compound & symmetry & system & theory & density of electronic states g(E) within roughly 0.2 eV on either side of the Fermi level [states/eV per atom] & strain energy [meV atom⁻¹] & σ (uniaxial, tension positive) [GPa] \\
\hline
V$_{4}$ZnC$_{2}$As & P-6m2, #187 & uniaxially strained by -1.5% along [11-20] & r2SCAN meta-GGA & 0.515 & 2.341 & -4.376 \\